First-principles data

Within PBEsol+D3(BJ), ordered In$_{0.25}$Ga$_{0.25}$Al$_{0.5}$Sb (P3m1) (ordered P3m1 structure with 10% unlike-atom pairs) (remark: doubtful: it includes the strain energy of another functional's geometry) is found to have a ΔE$_f$ of -0.01 eV/atom. Within PBE, CoCuGe$_2$Mn$_2$ (P$\bar{6}$m2) (+1.6% axial strain along [1$\bar{1}$00] at fixed cross-section) is found to have a mean density of states in a window of roughly ±0.2 eV centred on E$_F$ of 0.728 states/eV per atom, a spin polarization near E$_F$ of -15.01 %, a largest on-site spin moment of 2.933 μ_B, a strain energy of 1.998 meV/atom and a uniaxial stress (tension positive) of 3.502 GPa. Within revPBE, Li4CuFeO4 (P2/m) is found to have a mean density of states in a window of roughly ±0.2 eV centred on E$_F$ of 0.416 states/eV per atom, a spin polarization near E$_F$ of -28.40 % and a largest on-site spin moment of 2.076 μ_B. ZrV5CN5 (P3m1) (-1% biaxial strain in the (0001) plane) was studied in PET-OMat-S (machine-learned potential), where its atomic volume equals 9.1 A^3/atom.